DFT results

r²SCAN gives SrPdC4 in P6/mmm a modulus of elasticity in shear of 56 GPa and a Young's modulus of 140 GPa. HSE06 gives Be2SnGeAs4 in P2221 a theoretical bandgap energy of 1.22 eV.